OFR2 predicts that Pt substituting for Ti (PtTi) in hexagonal titanium diboride (1 out of 8) (remark: doubtful: it includes the strain energy of another functional's geometry) has a substitution energy E_sub of 5.35 eV.

r2SCAN+rVV10 gives Sn substituting for Mn in MnNiF6 in R-3 (1 in 4) a total magnetization of the cell of 17 μB and a maximum site-projected spin moment of 2.653 μB.